First-principles data

MgWF₆ (R-3)
functional: DFT-r2SCAN
formation energy per atom: -3.08 eV atom⁻¹

LaNiP (P6₃/mmc)
functional: DFT-r2SCAN
formation energy per atom: -1.26 eV atom⁻¹

Ba₄Nb₃O₁₀ (I4/mmm)
functional: DFT-r2SCAN
formation energy per atom: -3.08 eV atom⁻¹

Sr₂Cu₂ZrS₅ (C2/m)
functional: r2SCAN+rVV10
formation energy per atom: -1.67 eV atom⁻¹

SrBi₄Ti₄O₁₅ (Cmcm)
functional: DFT-HSE06
formation energy per atom: -2.34 eV atom⁻¹

Ti₄CNS₂ (P-3m1)
functional: DFT-r2SCAN
formation energy per atom: -1.59 eV atom⁻¹

Be₂TeS (I-42d)
functional: DFT-HSE06
formation energy per atom: -0.78 eV atom⁻¹

Ba₂MgTeO₆ (Fm-3m)
functional: DFT-HSE06
formation energy per atom: -2.33 eV atom⁻¹